HSE06 predicts that K2 Na1 Nb1 O4 (I-4) (remark: doubtful) has a hole mass (harmonic mean over directions) of 4.249 m_e.
r2SCAN predicts that a neutral Cd vacancy defect (site 4 of 7) in Cd7 Hg1 S8 (P3m1) (48-site supercell) (remark: doubtful: the moment doesn't fit the electron count, so bands are partly filled on this k-mesh) has a net spin moment of the cell of 1.722 μB and a largest spin moment on one atom of 0.290 μB.
PBEsol predicts that Cr2 Hf1 Ir2 Ti3 (I4mm) has a bulk modulus of 210 GPa.
r2SCAN gives a neutral Ca vacancy defect in Ag1 Ca1 F3 (R3c) (30-site supercell) a mean outward shift of the defect site's first shell of neighbours of 0.350 Å and a largest shift of a host atom of 0.752 Å.
HSE06 gives the (110) Al1 Mo4 Nb5 surface (P4/mmm) (9.1-Å-thick slab) a density of states within about 0.2 eV of the Fermi level of 0.606 states/eV per atom.
r2SCAN gives Cu2 Ir1 (P-3m1) a volume of 12.7 Å³ per atom.
PBEsol predicts that a neutral Y vacancy defect in Au1 Si1 Y1 (P6_3mc) (24-site supercell) has a density of states within about 0.4 eV of the Fermi level of 0.399 states/eV per atom.
r2SCAN predicts that C2 P2 Ti3 V1 (P3m1) has a volume of 12.2 Å³ per atom.
vdW-DF-C09 predicts that Cl4 Mg1 Tl2 (C2/m) (remark: doubtful: it includes the strain energy of another functional's geometry) has a formation energy of -1.63 eV per atom.
HSE06 predicts that an ultrathin sheet of Ge1 Ni5 S2 (I4/mmm) (1L) has a computed band gap of 0.00 eV.
LDA predicts that Al substituting for Sn in MgTl2SnTe4 (I-42m) (1 in 4) (remark: doubtful: it includes the strain energy of another functional's geometry) has a substitution energy of -0.54 eV.
PBEsol gives a slab cut parallel to the (100) plane of Co2 Fe1 Pt1 (t ≈ 7 Å, outermost Fe atoms replaced with Ru) a density of states within about 0.2 eV of the Fermi level of 1.236 states/eV per atom, a spin polarisation near the Fermi level of -31.22 % and a largest spin moment on one atom of 2.779 μB.
PBEsol predicts that Lu substituting for Sn in Ti2Sn (P63/mmc) (1 in 12) has a density of states within about 0.4 eV of the Fermi level of 0.983 states/eV per atom.
HISS predicts that neutral interstitial Mg in Ba2 Mg2 Sb3 (P-1) (28-site supercell) has a computed widest gap near the Fermi level of 0.768 eV and a computed gap between filled and empty levels of 0.768 eV.
PBEsol+SOC predicts that Fe at the Ta position in M-type lutetium tantalate (C2/c) (1 in every 4 substituted) has a net spin moment of the cell of 2.997 μB, a largest spin moment on one atom of 2.167 μB and a largest orbital moment on one atom, in size of 0.016 μB.
r2SCAN+SOC predicts that the (110) surface of In2NAs (Pmc21) (6.7 Å film) has an electron affinity of 4.26 eV.
revM06 gives S at the Br position (2-fold site) in Br6 Na1 Rb2 Sc1 (I4/m) (1 in every 30 substituted) (remark: doubtful) a computed widest gap near the Fermi level of 3.339 eV.
PBEsol predicts that Ga at the Pt position (site 1 of 3) in Al9 Cu1 Ni2 Pt3 (P3m1) (1 in every 9 substituted) has a density of states within about 0.4 eV of the Fermi level of 0.205 states/eV per atom.
r2SCAN gives Au2 Co1 Cu2 N2 Ni3 (Fmmm) a magnetic moment of 0.20 μB per atom.
r2SCAN predicts that the (110) Mo1 Si2 Ta3 surface (Fmm2) (6.5-Å-thick slab) has a work function of 4.12 eV.
rVV10 gives a neutral Sb-on-Ag antisite in FrRb2Ag3Sb2 (R-3m) (32-atom cell, from the pure elements) (remark: doubtful: it includes the strain energy of another functional's geometry) a formation energy of 0.84 eV.
MS0 gives Ga at the Zn position (site 2 of 2) in Cd1 Mg1 Se3 Zn1 (P3m1) (1 in every 6 substituted) (remark: doubtful: the moment doesn't fit the electron count, so bands are partly filled on this k-mesh) a net spin moment of the cell of 0.778 μB and a largest spin moment on one atom of 0.210 μB.
HSE06 predicts that W2MoCrN4 (P-6m2) (remark: doubtful: it includes the strain energy of another functional's geometry) has a formation energy of -0.08 eV per atom.
PBEsol gives a (10-10) film of Sc3NiAl3Si2 (about 11 Å thick (on the ordered crystal's own axes), with Mg for the outermost Sc) a density of states within about 0.2 eV of the Fermi level of 0.464 states/eV per atom.